DFT results

According to GGA-PBEsol, WTaS2Se2 [No. 156] has a DOS near E_F (about ±0.4 eV) of 0.345 states/eV per atom.
According to GGA-PBEsol, HfNbAlC [No. 186] has a DOS near E_F (about ±0.4 eV) of 0.312 states/eV per atom.
According to GGA-PBE, Hf3O [No. 149] (in the unit cell of Ti3O) has a DOS near E_F (about ±0.4 eV) of 0.382 states/eV per atom.
According to rev-vdW-DF2, WNbAl10 [No. 149] (remark: doubtful) has a DOS near E_F (about ±0.4 eV) of 0.294 states/eV per atom.
According to revTPSS, Cr3Se4 [No. 12] (FM ordering) has a DOS near E_F (about ±0.4 eV) of 0.318 states/eV per atom, a spin polarization P close to the Fermi level of 67.01 % and a maximum spin magnetic moment on a single atom of 3.412 μB. Measurements on Cr3Se4 (C2/m) find an ordered moment of 4 μB (for Cr, 4.2 K, Cr I site).
According to LDA (VWN), TiMoSe4 [No. 51] (under an applied pressure of 3 GPa) has a DOS near E_F (about ±0.4 eV) of 0.617 states/eV per atom.
According to r²SCAN, Si3CGe2 [Cm] has a DOS near E_F (about ±0.4 eV) of 0.090 states/eV per atom.
According to r²SCAN, TaV3O8 [Amm2] (+1% uniaxial strain along [010], other dimensions held) has a DOS near E_F (about ±0.4 eV) of 0.295 states/eV per atom, a spin polarization P close to the Fermi level of 99.93 % and a maximum spin magnetic moment on a single atom of 1.697 μB.
According to GGA-PBE, CdFeTe2 [P-4m2] (+2% biaxial strain in the (001) plane) (remark: doubtful) has a DOS near E_F (about ±0.4 eV) of 0.693 states/eV per atom.
At the DFT-LDA level, Hf3Mo3C2N4 [No. 156] (+1.5% (11-20) biaxial strain, out-of-plane dimension fixed) shows a DOS near E_F (about ±0.4 eV) of 0.416 states/eV per atom and an average in-plane stress (σ_xx + σ_yy)/2 (tensile > 0) of 11.44 GPa.
According to GGA-PBEsol, Al4Hf3C6 [No. 166] (-1.5% (0001) biaxial strain) has a DOS near E_F (about ±0.4 eV) of 0.139 states/eV per atom, an energy relative to the unstrained structure of 8.547 meV atom⁻¹ and an average in-plane stress (σ_xx + σ_yy)/2 (tensile > 0) of -7.952 GPa.
According to GGA-PBEsol, ZrTa3C4 [No. 12] (+1% (001) biaxial strain, out-of-plane dimension fixed) has a DOS near E_F (about ±0.4 eV) of 0.296 states/eV per atom, an energy relative to the unstrained structure of 5.384 meV atom⁻¹ and an average in-plane stress (σ_xx + σ_yy)/2 (tensile > 0) of 7.552 GPa.
According to revPBE, TaNbCo4 [No. 187] (spin-restricted) has a DOS near E_F (about ±0.4 eV) of 1.429 states/eV per atom.
At the r²SCAN level, KLiTi4O8 [No. 216] shows a DOS near E_F (about ±0.4 eV) of 0.360 states/eV per atom.
At the r²SCAN level, Co3Ni2Si10 [C2/m] (+1.5% shear strain between [010] and [001]) shows a DOS near E_F (about ±0.4 eV) of 0.193 states/eV per atom.
According to GGA-PBEsol, Hf2Ta3NbN6 [No. 187] has a DOS near E_F (about ±0.4 eV) of 0.265 states/eV per atom.